[r²SCAN+D3(BJ)-ATM] CaZn₂Si₂ [I4/mmm], (100) face, 6.3 Å thick: calculated energy band gap = 0.00 eV
[mBEEF] Mg₂Ir₅AlB₂ [P4/mbm], Co_Ir (4-fold site), site fraction 1/20 (remark: doubtful: it includes the strain energy of another functional's geometry): substitution energy E_sub = 0.33 eV
[PBEsol] FeCo₆Ga₃ [P2₁/m], (010) face, 6.0 Å thick: calculated energy band gap = 0.00 eV
[r²SCAN+rVV10] Ta₂RuCoNi₄ [Cmmm]: calculated energy band gap = 0.00 eV
[PBEsol] Zr3Co2PdAl3 [P31m], neutral Al-on-Co antisite, 27-atom cell: density of states N(E) averaged over approximately EF ± 0.4 eV = 0.517 states/eV per atom
[MACE-MPA-0 (machine-learned potential)] YLu₃Ni₁₆Cd₄ [P4̄3m]: volume = 14.3 Å³/atom
[HSE06] Na₄NiTeO₆ [P1̄], neutral V_Na (site 5 of 5), 48-site supercell, all Δμ = 0 relative to the elemental phases: ΔEf = 3.60 eV
[MACE-MPA-0 (machine-learned potential)] ZrCuSi [Pnma], (001) face, 3.6 Å thick: surface energy γ = 1.88 J m-2
[r2SCAN] La₄RuZn₃ [Fmmm] (remark: doubtful: the differences between the cells may be largely numerical noise or rounding): lattice constant a = 7.364 Å, unit-cell parameter b = 7.371 Å, unit-cell edge length c = 14.90 Å
[WC] CuAlSSe [Cc], P substituting for S, 1 in 10 (remark: doubtful: it includes the strain energy of another functional's geometry): substitution energy E_sub = 1.84 eV
[rev-vdW-DF2+SOC] UCu₂P₂ [P3̄m1], (112̄0) face, 3.8 Å thick (remark: doubtful: it includes the strain energy of another functional's geometry): surface energy γ = 1.38 J m-2
[r²SCAN+rVV10] wolframite InNbO₄, Pd_In, site fraction 1/4: total magnetic moment per cell = 1 μ_B, largest local magnetic moment (spin contribution) = 0.604 μ_B